{"compound": "dissociative (e,2e) reaction of gas-phase ZrS yielding Zr⁺ and atomic S", "method": "CCSD(T)//ωB97X-D3(BJ)", "remark": "not checked against measurements; a large triples correction; a ground state's spin is unsure; an atom's spin-orbit lowering may be too small", "reaction threshold energy from thermochemistry at 0 K [eV]": 12.18}
{"compound": "dissociative ionization of gas-phase AsF2Br by electron impact to give AsF2⁺ + Br + 2e⁻", "method": "PBE0-D3(BJ)//ωB97X-D3(BJ)", "remark": "not checked against measurements", "reaction threshold energy from thermochemistry at 0 K [eV]": 12.04}
{"compound": "gas-phase dissociative ionization e⁻ + GaMe(SMe) → GaMe⁺ + SMe + 2 e⁻", "method": "PBE0-D3(BJ)//ωB97X-D3(BJ)", "remark": "not checked against measurements", "reaction threshold energy from thermochemistry at 0 K [eV]": 9.61}
{"compound": "electron-attachment-induced fragmentation of vapor-phase WO2H into WO2⁻ and neutral H", "method": "CCSD(T)//ωB97X-D3(BJ)", "remark": "not checked against measurements; some of this molecule's thresholds have a large triples correction; spin-contaminated", "reaction threshold energy from thermochemistry at 0 K [eV]": 1.17}
{"compound": "gas-phase ion-pair dissociation e⁻ + BrF5 → BrF4⁺ + F⁻ + e⁻", "method": "CCSD(T)//ωB97X-D3(BJ)", "remark": "not checked against measurements", "reaction threshold energy from thermochemistry at 0 K [eV]": 9.84}
{"compound": "H⁺ fragment ion production via e⁻ + GeH3Cl → GeH2Cl + H⁺ + 2e⁻ in the gas phase", "method": "B2GP-PLYP-D3(BJ)//ωB97X-D3(BJ)", "remark": "not checked against measurements", "reaction threshold energy from thermochemistry at 0 K [eV]": 17.03}
{"compound": "gas-phase ion-pair formation e⁻ + MoOCl(OEt) → MoO(OEt)⁺ + Cl⁻ + e⁻", "method": "B2GP-PLYP-D3(BJ)//ωB97X-D3(BJ)", "remark": "not checked against measurements", "reaction threshold energy from thermochemistry at 0 K [eV]": 8.33}
{"compound": "the gas-phase ion-pair formation e⁻ + InH(NEt2) → In(NEt2)⁺ + H⁻ + e⁻", "method": "PBE0-D3(BJ)//ωB97X-D3(BJ)", "remark": "not checked against measurements", "reaction threshold energy from thermochemistry at 0 K [eV]": 7.05}